Calculated properties

Ta2ZrN3 [P63/mmc] was studied in DFT-PBEsol, where its lowest optical phonon at the zone centre (negative if imaginary) equals 68.42 cm⁻¹, its resistivity from phonons at 300 K (in the basal plane) equals 17.22 μΩ cm, its resistivity from phonons at 300 K (along c) equals 52.27 μΩ cm, its electron-phonon coupling constant λ equals 0.473 and its electrons' mean free path at 300 K equals 6.921 nm.
Ti4MoWC4 [Pm] (-1.5% biaxial strain in the (001) plane) was studied in DFT-PBEsol, where its lowest optical phonon at the zone centre (negative if imaginary) equals 134.9 cm⁻¹.
TiNbAs [P4/nmm] was studied in DFT-PBEsol, where its lowest optical phonon at the zone centre (negative if imaginary) equals 113.6 cm⁻¹.
CsLuO2 [P63/mmc] (on the lattice of RbLuO2) was studied in DFT-r2SCAN, where its lowest optical phonon at the zone centre (negative if imaginary) equals 54.12 cm⁻¹.
Within EAM (force field), MoAg3 [Pmmm] (remark: doubtful: it relaxed to a cell whose proportions differ from the given one's by over 8%) is found to have a lowest optical phonon at the zone centre (negative if imaginary) of 62.64 cm⁻¹.
Mg2Mn3O8 [P63mc] was studied in DFT-PBEsol (remark: doubtful: the cells may differ in a second way, such as a distortion that only some of them made, so their differences needn't come from the stated change), where its lowest optical phonon at the zone centre (negative if imaginary) equals 90.60 cm⁻¹.
Within DFT-PBEsol, tetragonal IrCuPt4 [I422] is found to have a lowest optical phonon at the zone centre (negative if imaginary) of -31.01 cm⁻¹.
Within r2SCAN+D3(BJ)-ATM, hexagonal SrCdOTe [P63mc] is found to have a lowest optical phonon at the zone centre (negative if imaginary) of 40.11 cm⁻¹, a mean electronic relative permittivity of 5.501 and a long-wavelength refractive index (mean over directions) of 2.345.
rhombohedral In6AlSb7 [R3m] was studied in PET-OMat-S (machine-learned potential), where its lowest optical phonon at the zone centre (negative if imaginary) equals 18.99 cm⁻¹, its mean lattice thermal conductivity at 300 K equals 7.566 W/(m K), its lattice thermal conductivity across the c axis at 300 K equals 8.034 W/(m K), its lattice thermal conductivity along the c axis at 300 K equals 6.629 W/(m K) and its mean lattice thermal conductivity at 300 K with a single isotope of each element equals 7.602 W/(m K).
hexagonal TiAl2 [P6222] was studied in HISS, where its lowest optical phonon at the zone centre (negative if imaginary) equals -107.1 cm⁻¹.
Within DFT-PBEsol, Sr3LaY3O9 [R3] is found to have a lowest optical phonon at the zone centre (negative if imaginary) of 59.27 cm⁻¹, a mean electronic relative permittivity of 4.043, a long-wavelength refractive index (mean over directions) of 2.011 and a birefringence (extraordinary less ordinary index) of 0.019.
rhombohedral Sc4In3N7 [R3m] was studied in DFT-PBEsol, where its lowest optical phonon at the zone centre (negative if imaginary) equals 65.75 cm⁻¹, its mean electronic relative permittivity equals 9.849 and its long-wavelength refractive index (mean over directions) equals 3.138.
Within DFT-PBEsol, InAl5N4As2 [R3] (+1.6% biaxial strain in the (0001) plane) is found to have a lowest optical phonon at the zone centre (negative if imaginary) of 90.00 cm⁻¹, a mean electronic relative permittivity of 7.266 and a long-wavelength refractive index (mean over directions) of 2.696.
tetragonal LiZn2InSe4 [I-42m] was studied in DFT-HSE06, where its lowest optical phonon at the zone centre (negative if imaginary) equals 69.73 cm⁻¹.
CaMg2Cu4 [I4/mmm] was studied in DFT-PBEsol, where its lowest optical phonon at the zone centre (negative if imaginary) equals -39.44 cm⁻¹.
Within PET-MAD-S 1.6 (machine-learned potential), orthorhombic ordered Ga0.6In0.4As0.8Sb0.2 [Imm2] is found to have a lowest optical phonon at the zone centre (negative if imaginary) of 43.01 cm⁻¹.
orthorhombic H2HgNCl [Pmma] (uniaxial [010] strain of +1%, laterally clamped) was studied in HSE06+D3, where its lowest optical phonon at the zone centre (negative if imaginary) equals 38.02 cm⁻¹.
Within SevenNet-0 (machine-learned potential), Cd3ZnSeTe3 [R3m] (-0.75% biaxial strain in the (10-10) plane) is found to have a lowest optical phonon at the zone centre (negative if imaginary) of 22.96 cm⁻¹.
tetragonal NaLiTeO4 [I-4] (+2.4% uniaxial deformation along [110]) was studied in DFT-HSE06, where its lowest optical phonon at the zone centre (negative if imaginary) equals 142.5 cm⁻¹.
Within PET-OMat-S (machine-learned potential), CrW2 [C2/m] is found to have a lowest optical phonon at the zone centre (negative if imaginary) of 123.9 cm⁻¹.
cubic ScAgCd2 [Fm-3m] was studied in HSEsol, where its lowest optical phonon at the zone centre (negative if imaginary) equals 111.1 cm⁻¹.
Within DFT-r2SCAN, CaIn2SnO6 [R3] (-0.75% biaxial strain in the (10-10) plane) is found to have a lowest optical phonon at the zone centre (negative if imaginary) of 136.5 cm⁻¹, a mean electronic relative permittivity of 4.047 and a long-wavelength refractive index (mean over directions) of 2.012.
Within PET-OMat-S (machine-learned potential), cubic HfZrMoIr [F-43m] is found to have a lowest optical phonon at the zone centre (negative if imaginary) of 135.7 cm⁻¹.
Within DFT-HSE06, cubic HfFe5 [F-43m] (under 5 GPa) is found to have a lowest optical phonon at the zone centre (negative if imaginary) of 164.0 cm⁻¹.